rhombohedral intermetallic CoCu (R-3m)
functional: DFT-r2SCAN
bulk modulus: 189 GPa

Hf3BN2 (Immm)
functional: DFT-PBEsol
bulk modulus: 243 GPa

KZnScS3 (Cmcm)
functional: DFT-r2SCAN
bulk modulus: 35 GPa

orthorhombic TlY<sub>6</sub>S<sub>4</sub> (thallium yttrium sulfide) (Cmcm)
functional: DFT-r2SCAN
bulk modulus: 83 GPa

triclinic LaTi<sub>7</sub>Ta<sub>8</sub>C<sub>16</sub> (lanthanum titanium tantalum carbide) (P-1)
functional: DFT-PBEsol
bulk modulus: 277 GPa

tetragonal trinickel silicide (Ni<sub>3</sub>Si) (I4/mmm)
functional: DFT-r2SCAN
bulk modulus: 238 GPa

tetragonal Mg<sub>3</sub>Rh<sub>4</sub>As (magnesium rhodium arsenide) (I4/mmm)
functional: DFT-r2SCAN
bulk modulus: 151 GPa

orthorhombic MoNiB<sub>2</sub> (molybdenum nickel boride) (Pnma)
functional: DFT-r2SCAN
bulk modulus: 306 GPa